## MoSi2 (I4/mmm), Ni in solid solution, rich limits from the elemental reference phases or the onset of spontaneous vacancy formation, neglecting secondary compound phases
r²SCAN results
remark: not checked against measurements; may not be converged with the cell's size; this route is in doubt
equilibrium activation energy of diffusion as an interstitial, from its most stable site (Mo-rich): 4.49 eV
equilibrium activation energy of diffusion as an interstitial, from its most stable site (Si-rich): 4.43 eV